DFT results

## the reaction MoCp2Cl2* → MoCp2Cl* + Cl* on Mo(110) precovered with 14.3 Zn per nm², 1.75 nm² cell
harmonic transition-state theory on r2SCAN+rVV10//rev-vdW-DF2 results
remark: the same calculation in rev-vdW-DF2 missed its lab check on clean surfaces' barriers; may be too fast, as any rise to the separated fragments isn't counted
lg(k_fwd/s⁻¹) at 200 °C: 13.0
lg(k_fwd/s⁻¹) at 300 °C: 13.1
lg(k_fwd/s⁻¹) at 400 °C: 13.1
log10 of the probability of reaction per surface impingement from the gas at 300 °C: 0.0

## reaction Ti(N(CH3)2)2* → Ti(CH3NCH2)(N(CH3)2)* + H* on Si/Ti-terminated Ti5Si3(0001)
optB88-vdW//rev-vdW-DF2 results
remark: this method puts whole depositions too far uphill; the program warned about an electronic state
reaction energy at infinite separation of the adsorbed species: -1.67 eV

## reaction HCOOH* → HCO* + OH* on Ru(0001) precovered with 2.9 tmm per nm², 1.02 nm² cell, tmm: trimethylenemethane
harmonic transition-state theory on rev-vdW-DF2 results
remark: this method missed its lab check on clean surfaces' barriers; an adsorbed state may be short-lived
log10 of the site-normalized backward rate constant in s⁻¹ at unit coverages, 300 °C: 8.2

## beryllium and silicon co-doped zinc blende GaN, 16.7 at.% Be and 16.7 at.% Si on the cation sublattice, stress-free, one quasi-random Ga32Be8Si8N48 cell
r2SCAN+rVV10 results
remark: not checked against measurements
cell parameter a: 4.350 Å

## indium zinc oxide (amorphous, 1 In per 5 Zn), In atom (bonded to 5 O at 2.06 to 2.26 Å), defect-free, quenched sample 4
LAK on r2SCAN geometries results
remark: such values missed their lab check, which had only other elements; a learned potential made the glass
¹¹⁵In quadrupolar coupling constant C_Q: 117 MHz

## O-site N near the a-Al₂O₃/a-In₃GaZn₂O₈ interface, 6.9 Å into the amorphous In3GaZn2O8 from interface 1, at a site bonded to 1 Ga + 1 In + 2 Zn
HISS results
remark: one site in one model; includes a wider rearrangement of the stack; not converged with the cell's size; the same calculation in HSE06 missed its lab check
spacing of the (q/q−1) and (q+1/q) charge transition levels, U_eff = ε(q/q−1) − ε(q+1/q), at q = +2: 0.33 eV
spacing of the (q/q−1) and (q+1/q) charge transition levels, U_eff = ε(q/q−1) − ε(q+1/q), at q = +1: -0.04 eV
spacing of the (q/q−1) and (q+1/q) charge transition levels, U_eff = ε(q/q−1) − ε(q+1/q), at q = 0: -0.98 eV

## α-Al2O3 in R-3c, Ca on Al's site next to Ge on Al's site, in its lowest form at each charge
DD-r2SCAN results
remark: the supercell may bias an open shell's anisotropy; not checked against measurements
dE_f/dε_∥ ((001) biaxial strain, tension positive, charge state +2, E_F = E_VBM): -238 meV/%
rate of change of the formation energy with uniaxial-stress tensile strain along [100], q = +2, Fermi energy at the valence band edge, lowest value over orientations: -116 meV/%
max ∂E_form/∂ε for [100] uniaxial stress, tension positive, maximum taken over orientations, charge state q = +2, ε_F = VBM: -43 meV/%

## hexagonal zirconium diboride in P6/mmm, hexagonal, Ga interstitial defect
optB86b-vdW on r2SCAN geometries results
remark: not checked against measurements; may not be converged with the cell's size; it pushes an atom of B off its site
heat of solution of Ga from bulk gallium: 7.82 eV